DFT results

- KAlTe2 [P42/m], +1.5% biaxial strain in the (001) plane: r²SCAN mh* (harmonic average over directions) 0.965 m_0, strain energy per atom 0.760 meV atom⁻¹, average in-plane normal stress (+ tensile, − compressive) 0.178 GPa
- Na2SrSe2 [P-3m1, #164], +2% biaxial strain parallel to (11-20): mTASK (remark: doubtful) mh* (harmonic average over directions) 1.020 m_0
- C2H8MgN2O4S2 [P2_1/c, #14]: r²SCAN+D3(BJ) (remark: doubtful) mh* (harmonic average over directions) 3.220 m_0
- Pb2Cd4Se3Te3 [Cm]: r²SCAN (remark: doubtful) mh* (harmonic average over directions) 0.666 m_0
- ordered Ga0.5Al0.5P [P3m1, #156], +1% biaxial strain parallel to (0001): GLLB-SC mh* (harmonic average over directions) 0.415 m_0
- CaPb2O5 [C2/c, #15]: AK13 (remark: doubtful) mh* (harmonic average over directions) 1.856 m_0
- LaAlF6 [Fm-3m, #225], ε_[110] = +1%, uniaxial: rSCAN (remark: doubtful) mh* (harmonic average over directions) 5.734 m_0
- Ga2AlAsN2 [C222_1, #20]: rev-vdW-DF2 (remark: doubtful) mh* (harmonic average over directions) 0.256 m_0
- BiSbO4 [Cmc2_1, #36]: GGA-PBEsol (remark: doubtful) mh* (harmonic average over directions) 1.644 m_0
- XeCl4 [I4/m, #87], P = 4 GPa: HLE17 mh* (harmonic average over directions) 1.655 m_0
- Sr4ZnCdSi4O2S12 [P-4, #81], ε_[100] = +2%, uniaxial: r²SCAN (remark: doubtful) mh* (harmonic average over directions) 1.411 m_0
- C2H9N4O4Sb [Cc, #9]: r²SCAN+rVV10 mh* (harmonic average over directions) 2.654 m_0
- PN2Cl5 [P1, #1]: rev-vdW-DF2 (remark: doubtful) mh* (harmonic average over directions) 5.008 m_0
- CdTiN2 [I-42d, #122], same cell size and shape as ZnTiN2: MS1 mh* (harmonic average over directions) 0.749 m_0
- Zn2HgS2Te [I-4m2, #119]: GLLB-SC mh* (harmonic average over directions) 0.210 m_0
- C7H4BrNSe [P2_1, #4]: r²SCAN+D3(BJ) (remark: doubtful) mh* (harmonic average over directions) 3.747 m_0
- SrMnTeO6 [P312, #149]: r²SCAN mh* (harmonic average over directions) 2.807 m_0, shear modulus (VRH average) 53.67 GPa, Young's modulus E in the Hill approximation 138.5 GPa, elastic constant C11 244.7 GPa, elastic constant C12 105.8 GPa, elastic constant C13 59.17 GPa
- rhombohedral KNbO3 [R3m], +0.75% shear strain between [11-20] and [1-100]: r²SCAN (remark: doubtful) mh* (harmonic average over directions) 1.611 m_0
- InAsO4 [P2_1/c, #14]: r²SCAN (remark: doubtful: two programs disagree under PBEsol) mh* (harmonic average over directions) 1.600 m_0
- C11H15CuCl2N2O2 [P1, #1]: LDA mh* (harmonic average over directions) 3.319 m_0
- Cd2Zn2SeTe3 [Fmm2, #42]: r²SCAN mh* (harmonic average over directions) 0.230 m_0
- Pb2SeBr2 [R-3m, #166], uniaxial strain ∥ [1-100]: -3.6%, transverse dimensions constant: LDA mh* (harmonic average over directions) 0.419 m_0
- CaSi4O4 [I4_1/amd, #141]: BEEF-vdW mh* (harmonic average over directions) 1.033 m_0
- GeSSe [Ima2]: PBEsol+D3 mh* (harmonic average over directions) 1.293 m_0